NaIn(SeO₄)₂ in C2/m, (001) face by band alignment in G0W0 (on r2SCAN's bands) -> G₀W₀ ionization energy (IE) of the lowest-energy facet 8.39 eV, EA (G0W0) 2.65 eV
HfPd2 in I4/mmm, (103) surface by r2SCAN -> workfunction 4.2 eV
Sr₃MgTa₂O₉ in P3̄m1, (011̄1) face by r2SCAN -> E_surf 1.3 J/m²
Ti₄N₅ in I4/m, (001) face by PBEsol -> E_surf 1.3 J/m²
LiScO₂ in I4₁/amd by HSE06 -> calculated bandgap energy 5.8 eV
CaCoO₂ in Cmcm, (110) face by r2SCAN -> E_surf 0.8 J/m²
CuAl2-type Ta₂Ni by r2SCAN -> net magnetic moment μ 0.0 μ_B/atom
Sc5TiN6 in C2/m by r2SCANh -> enthalpy of formation -2.2 eV per atom
MgZnSeS in P3m1 by HSE06 -> calculated direct band gap 3.13 eV, calculated E_gap with SO coupling 3.00 eV
RbGa₇ in R3̄m, (112̄0) face by r2SCAN -> E_surf 0.7 J/m²
La₂Pt₃Si in R3̄m, face: (0 0 1), rich: Pt by r2SCAN -> (001) surface energy γ for the lowest-energy termination at the platinum-rich limit 0.86 J/m²
Mg₁₅NiS₁₆ in Im3̄m by r2SCANh -> enthalpy of formation -1.6 eV per atom
CaMg₃O₄ in Cmmm by a fit to the RPA's screening (on r2SCAN's bands) -> inverse screening length μ 1.45 Å⁻¹
CrVO4-type TiPO4 in Cmcm by r2SCAN+U -> net magnetic moment μ 0.0 μ_B/atom
Tl₃(CO₃)F in P6₃/m by HSE06 -> calculated bandgap energy 3.5 eV
Ca3TlN in Pm-3m by r2SCANh -> enthalpy of formation -0.7 eV per atom
Sc₃Se in Pnma, (210) face by r2SCAN -> E_surf 1.2 J/m²
CeCuGe2 in Cmcm, (131) surface by r2SCAN -> ΔE_ads(H₂O) at the r²SCAN level -0.80 eV, ΔE_ads(NH₃) at the r²SCAN level -0.91 eV, r2SCAN adsorption energy difference (H₂O minus NH₃) 0.104 eV
HfPd₁₂Pb₃ in P4/mmm, (001) face by RPBE (remark: on the Pd side of (001), nearest to Pd) -> DFT-RPBE energy of side-by-side H₂ dissociation products 0.02 eV
Pb5Te4Se in I4/mmm by HSE06 -> calculated bandgap energy 0.9 eV
V₆Si₅ in Ibam, (031) face by r2SCAN -> E_surf 2.3 J/m²
Sn₆GeO₈ in F4̄3m by r2SCAN -> mass per unit volume 5.20 g/cm³, energy relative to the most stable decomposition products 49 meV/atom, cohesive energy (E_coh) 4.52 eV per atom
TeBrCl in P2₁/c by r2SCAN+rVV10 -> mass per unit volume 4.45 g/cm³, energy relative to the most stable decomposition products 172 meV/atom, cohesive energy (E_coh) 2.10 eV per atom
Nb₂AuAl₃ in P6₃/mmc, (112̄2) face by r2SCAN -> E_surf 2.1 J/m²
La₆MoO₁₂ in R3̄, gap: HSE06 by the Bethe-Salpeter equation (on r2SCAN's bands, from HSE06's gap) -> optical gap (first bright exciton, based on the HSE06 fundamental gap) 3.68 eV
K2LiTa6O12(PO4)3 in P1 by HSE06 -> volume per atom 15 Å³/atom
BaZrO₃ in R3̄ by r2SCAN -> enthalpy of formation -3.5 eV per atom; vs expt.: BaZrO3 (Pm-3m): formation enthalpy -1779.5 kJ/mol (298 K)
CuInAl₄S₈ in F4̄3m by r2SCAN -> shear modulus μ 44 GPa, Young modulus 114 GPa
LaAlGe in I4₁md by r2SCAN+rVV10 -> net magnetic moment μ 0.0 μ_B/atom
CaZnSe2 in Pmn21 by HSE06 -> calculated direct band gap 2.56 eV, calculated E_gap with SO coupling 2.50 eV
Mg₃HgTe₄ in I4̄2m by HSE06 -> calculated bandgap energy 2.3 eV
LaYTe₃ in Cmcm by r2SCAN -> mass per unit volume 5.93 g/cm³, energy relative to the most stable decomposition products 8 meV/atom, cohesive energy (E_coh) 4.76 eV per atom